First-principles data

We ran HISS on oxygen vacancy near the a-SiO2/a-InGaZnO4 interface (model 2) (at a depth of 0.4 Å in amorphous SiO2 from interface 1, with 2 In and 1 Si nearest neighbors) (remark: one site in one model; shallow levels aren't counted; includes a wider rearrangement of the stack) and found that its stable charge with the Fermi level at the VBM of amorphous InGaZnO4 is 2 e and its stable charge with the Fermi level at the CBM of amorphous InGaZnO4 is 0.00 e.
When V_O with added S near the a-Al2O3/a-InGaZnO4 interface (z = 1.5 Å into amorphous InGaZnO4, with z = 0 at interface 1) is calculated with DFT-r2SCAN (remark: one site in one model; shallow levels aren't counted), the stable charge with the Fermi level at the VBM of amorphous InGaZnO4 is 2 e and the stable charge with the Fermi level at the CBM of amorphous InGaZnO4 is 0.00 e.